| compound | symmetry | method | result |
|---|---|---|---|
| Nb12Sn3Te | Pmmm, #47 | DFT (r2SCAN) | reflectivity for light of wavelength 450 nm 55 %; reflectivity for light of wavelength 550 nm 56 %; reflectivity for light of wavelength 633 nm 57 %; reflectivity for light of wavelength 650 nm 57 % |
| Zr(SeO3)2 | P2_1/c, #14 | DFT (r2SCAN) | B/G ratio 1.81; longitudinal elastic wave velocity (vl) 4.15 km/s; vt 2.34 km/s; average speed of sound 2.61 km/s; Debye temperature 309 K; minimum phonon thermal conductivity 0.78 W/(m·K) |
| Co5Rh | Cmmm, #65 | DFT (r2SCAN) | ΔHf 0.0 eV/atom |
| Cs2AgAsI6 | Fm-3m | r²SCAN shifted to the HSE06 gap + spin-orbit coupling | direct optical absorption coefficient α at λ = 589 nm 26 per μm; limiting efficiency of a 0.5-micrometre-thick solar cell based on the direct absorption spectrum 10.2 % |
| ordered W0.5Mo0.5MnP2 | P-6m2, #187 | DFT (r2SCAN) | imaginary part of the interband dielectric function at 3 eV 15; imaginary part of the interband dielectric function at 5 eV 12 |
| TaPd4Cu3 | I4/mmm, #139 | DFT (r2SCAN) | unscreened Drude plasma energy 3.70 eV; lowest unscreened intraband plasma energy over electric-field directions 3.46 eV; solar absorptance αs (opaque) 40 %; T_lum (film thickness 10 nm) 12 %; hyperbolic spectral bandwidth Δ(ħω) 0.00 eV; average interband contribution to Im(ε) in the 800–2500 nm range 29 |
| SmGa6 | P4/nbm, #125 | DFT (r2SCAN) | C_abs/V of a small sphere in water (400–700 nm) 8.1 μm²/μm³; C_abs/V of a small sphere in water (700–1350 nm) 2.6 μm²/μm³ |
| Y2Co(SO4)2(TeO3)2 | P-1 | r²SCAN+U | opposite-spin valence band edge below the VBM 0.04 eV; spin splitting between the conduction band edges 0.35 eV |